Simulation summary

Q: What does r2SCAN meta-GGA give for an O atom (bonded to 1 Ga and 2 Zn; 2.95 Å from the defect) at interstitial H (charge +1; as a hydroxyl; nearest metals Ga at 2.4 Å, Ga at 2.6 Å, Zn at 2.7 Å, Zn at 2.9 Å and In at 3.2 Å) in reduced-density amorphous InGaZnO4 (ρ = 4.75 g cm⁻³) (remark: not checked against measurements; a learned potential made the glass; without the cell's charged background, about 0.2 eV higher per unit of positive charge; with the core hole its sign may differ)?
A: The O 1s BE shift (initial state only) vs. mean O BE of the defect-free film is -0.08 eV and the O 1s binding energy shift without final-state effects, relative to the same atom in the absence of the defect is 0.07 eV.